Calculated properties

* Ti8Sn2Bi (C2/m, no. 12): r²SCAN elastic constant (C11) 164 GPa, elastic constant (C12) 66.8 GPa, elastic constant (C13) 50.0 GPa, elastic constant (C22) 175 GPa, elastic constant (C23) 75.8 GPa, elastic constant (C33) 215 GPa
* Cs2PbNiBr6 (Fm-3m): r2SCAN+U+rVV10 distance to the next valence band of its spin 0.33 eV
* FePt2 (Immm, no. 71): r2SCAN + SOC magnetic anisotropy constant 4.77 MJ/m³, magnetic anisotropy energy 1.3 meV per magnetic atom, magnetic anisotropy field 11 T, magnetic hardness parameter 2.35, bound on the energy product 216 kJ/m³, spin magnetisation 1.04 T
* ScAsS3 (Pnma, no. 62): r2SCAN+rVV10 shifted to the HSE06 gap calculated onset above band gap 0.11 eV, onset of direct absorption at 10 per μm 3.03 eV, direct absorption at 589 nm 4.7 per μm, efficiency of an ideal solar cell 0.5 μm thick by direct absorption 26.6 %
* Sc4Co3Ga (P4/mmm, no. 123): r²SCAN states at the Fermi level per eV per atom of its element (Sc 3d) 0.51, states at the Fermi level per eV per atom of its element (Co 3d) 0.28, states at the Fermi level per eV per atom of its element (Ga 4s) 0.014, states at the Fermi level per eV per atom of its element (Ga 4p) 0.39
* CaAu2Al2 (I4/mmm, no. 139): r²SCAN nearest neighbours (Au–Al) 2.57 Å, nearest neighbours (Ca–Au) 3.28 Å
* Bi2PdIrO8 (P2/m, no. 10): r²SCAN formation energy -0.8 eV per atom
* Cs3Ta2Ni3S8 (C2, no. 5): r2SCAN+rVV10 other spins edge below the valence band top 0.43 eV, other spins edge above the conduction band bottom 1.47 eV
* BaSrCa2Pt (P4/mmm, no. 123): r²SCAN volume 41 Å³ per atom
* Cs2Sr2NpO6 (C2/m, no. 12): HSE06 calculated band gap 4.3 eV
* ThH2I2 (R-3m, no. 166): r2SCAN+rVV10 electron mass (in the ab plane) 1.8 m_e, electron mass (along c) 34 m_e
* Ti3GaO (Cmcm): r²SCAN permittivity at 633 nm (ε1) 2.6, permittivity at 633 nm (ε2) 21